Calculations on interstitial H (charge -1; with two electrons trapped on metals) in amorphous In-Zn oxide (In:Zn = 1:5) with r²SCAN (remark: not checked against measurements; a learned potential made the glass; with the core hole its sign may differ; most sites may ionize in a larger cell; some sites include a lasting rearrangement of the glass; most sites are probably less stable than at charge +1) yield a scatter (1σ) of the initial-state O 1s binding-energy shift (among 24 sites, each averaged over the O other than a hydroxyl's within 4 Å of the defect, relative to the same atoms without it) of 0.08 eV.
With r²SCAN, we obtain for interstitial H (charge +1) in amorphous gallium zinc oxide with an atomic Ga:Zn ratio of 2:1 (remark: not checked against measurements; a learned potential made the glass; with the core hole its sign may differ; some sites include a lasting rearrangement of the glass) a scatter (1σ) of the initial-state O 1s binding-energy shift (among 32 sites, each averaged over the O other than a hydroxyl's within 4 Å of the defect, relative to the same atoms without it) of 0.09 eV.
With r²SCAN, we obtain for interstitial H (charge -1) in amorphous 1:2:1 indium-gallium-zinc oxide (remark: not checked against measurements; a learned potential made the glass; with the core hole its sign may differ; most sites include a lasting rearrangement of the glass; most sites probably have a lower form) a scatter (1σ) of the initial-state O 1s binding-energy shift (among 31 sites, each averaged over the O within 4 Å of the defect, relative to the same atoms without it) of 0.12 eV.
With r²SCAN, we obtain for an O vacancy holding one H (charge -1; with two electrons trapped on metals) in amorphous gallium zinc oxide with an atomic Ga:Zn ratio of 1:2 (remark: not checked against measurements; a learned potential made the glass; with the core hole its sign may differ; some sites may ionize in a larger cell; some sites include a lasting rearrangement of the glass; most sites are probably less stable than at charge +1) a scatter (1σ) of the initial-state O 1s binding-energy shift (among 23 sites, each averaged over the O within 4 Å of the defect, relative to the same atoms without it) of 0.09 eV.